orthorhombic Co$_2$Ir in Pnma | DFT-r2SCAN | nearest-neighbour bond length d(Co–Ir) 2.54 Å